At the r²SCAN level, Sr3LaV3O12 in Cm shows a shortest V–O distance of 1.66 Å, a shortest La–O distance of 2.35 Å and a shortest Sr–O distance of 2.36 Å. At the r²SCAN level, Ce2MgGe2 in P4/mbm, #127 shows a nearest-neighbour Ge–Ge distance of 2.54 Å, a shortest Mg–Ge distance of 2.99 Å and a shortest Ce–Ge distance of 3.08 Å. At the r²SCAN level, VCr2Rh5 in I4/mmm, #139 shows a shortest Cr–Rh distance of 2.67 Å, a nearest-neighbour Rh–Rh distance of 2.67 Å and a shortest V–Rh distance of 2.67 Å. According to r2SCAN+U+rVV10, CsCu4Cl7 in Pmn2_1, #31 has a shortest Cu–Cl distance of 2.21 Å and a shortest Cs–Cl distance of 3.50 Å. At the r²SCAN level, Mg3In2Ga2 in P-1, #2 shows a nearest-neighbour Ga–Ga distance of 2.65 Å, a shortest Mg–Ga distance of 2.78 Å and a shortest In–Ga distance of 2.86 Å. According to r2SCAN+U, CeHfV2O6 in P1, #1 has a shortest V–O distance of 1.95 Å, a shortest Hf–O distance of 2.04 Å and a shortest Ce–O distance of 2.30 Å. At the r²SCAN level, RaZrV2O8 in P-3m1, #164 shows a shortest V–O distance of 1.65 Å, a shortest Zr–O distance of 2.08 Å and a shortest Ra–O distance of 2.94 Å. At the r²SCAN level, EuReH9 in P6_3/mmc, #194 shows a shortest Re–H distance of 1.66 Å and a shortest Eu–H distance of 2.57 Å. According to r²SCAN, Ni2Ga in C2/m, #12 has a shortest Ni–Ga distance of 2.42 Å and a nearest-neighbour Ni–Ni distance of 2.46 Å. At the r²SCAN level, La4NiCu3 in Pmm2, #25 shows a shortest Ni–Cu distance of 2.63 Å, a nearest-neighbour Cu–Cu distance of 2.64 Å, a shortest La–Ni distance of 2.87 Å and a shortest La–Cu distance of 2.94 Å. According to r²SCAN, La2RuIrIn4 in Amm2, #38 has a shortest La–Ru distance of 2.46 Å, a shortest La–Ir distance of 2.73 Å and a shortest Ir–In distance of 2.82 Å. At the r²SCAN level, V5Rh4Pt in P4/mmm shows a shortest V–Rh distance of 2.63 Å and a nearest-neighbour Pt–Pt distance of 2.72 Å. According to r2SCAN+rVV10, C13H14CuN2O6 in P-1, #2 has a shortest Cu–O distance of 1.89 Å. At the r²SCAN level, InGa2Sn3 in Pn-3m, #224 shows a shortest Ga–Sn distance of 2.95 Å and a shortest In–Ga distance of 2.95 Å. According to r2SCAN+rVV10, C40H20F10O6 in P-1, #2 has a shortest C–H distance of 1.08 Å, a nearest-neighbour C–C distance of 1.21 Å, a shortest C–O distance of 1.21 Å and a shortest C–F distance of 1.33 Å. At the r²SCAN level, Ba4MgAg in P4/mmm, #123 shows a shortest Ba–Ag distance of 3.56 Å and a shortest Ba–Mg distance of 3.74 Å. At the r²SCAN level, YCoSiN in P4/nmm, #129 shows a shortest Si–N distance of 1.76 Å, a shortest Co–Si distance of 2.20 Å and a shortest Y–N distance of 2.30 Å. According to r²SCAN, Ac2ReO6 in P2_1/c, #14 has a shortest Re–O distance of 1.88 Å and a shortest Ac–O distance of 2.48 Å. At the r²SCAN level, CsIr(PO4)2 in R-3, #148 shows a shortest P–O distance of 1.49 Å, a shortest Ir–O distance of 1.95 Å and a shortest Cs–O distance of 3.12 Å. According to r²SCAN, Y2Cu2Si in C2/c has a shortest Cu–Si distance of 2.47 Å and a shortest Y–Cu distance of 2.91 Å. At the r2SCAN+rVV10 level, Sr4SnS5 in I4, #79 shows a shortest Sn–S distance of 2.59 Å and a shortest Sr–S distance of 2.98 Å. At the r2SCAN+rVV10 level, C2H4N8O2Zn in C2/c, #15 shows a shortest O–H distance of 0.98 Å, a nearest-neighbour N–N distance of 1.31 Å, a shortest C–N distance of 1.33 Å and a shortest Zn–O distance of 2.05 Å. At the r²SCAN level, MoCoGa in I4mm, #107 shows a shortest Co–Ga distance of 2.47 Å and a shortest Mo–Co distance of 2.57 Å. At the r²SCAN level, MgRh2RuO6 in R3, #146 shows a shortest Mg–O distance of 1.99 Å, a shortest Ru–O distance of 1.99 Å and a shortest Rh–O distance of 2.03 Å. According to r2SCAN+rVV10, TlHgCdCl5 in C2/c, #15 has a shortest Hg–Cl distance of 2.50 Å, a shortest Cd–Cl distance of 2.54 Å and a shortest Tl–Cl distance of 3.08 Å. According to r²SCAN, ZrCrB2 in Amm2, #38 has a nearest-neighbour B–B distance of 1.76 Å, a shortest Cr–B distance of 2.14 Å and a shortest Zr–B distance of 2.45 Å. At the r²SCAN level, Na5GdMo4O16 in I41/a shows a shortest Mo–O distance of 1.74 Å, a shortest Na–O distance of 2.29 Å and a shortest Gd–O distance of 2.39 Å. At the r²SCAN level, Ba2Pd6BiAs in R-3m, #166 shows a shortest Pd–As distance of 2.42 Å, a shortest Pd–Bi distance of 2.69 Å and a shortest Ba–Pd distance of 3.34 Å. According to r²SCAN, Rb4PbO3 in Pbca, #61 has a shortest Pb–O distance of 2.17 Å and a shortest Rb–O distance of 2.73 Å. According to r²SCAN, CoGa2 in Fddd, #70 has a shortest Co–Ga distance of 2.41 Å. According to r²SCAN, Ni6Zn5Ga in P2/m, #10 has a shortest Ni–Ga distance of 2.47 Å and a shortest Ni–Zn distance of 2.48 Å. According to r²SCAN, Ni3Cu in C2/m, #12 has a nearest-neighbour Ni–Ni distance of 2.45 Å and a nearest-neighbour Cu–Cu distance of 2.47 Å.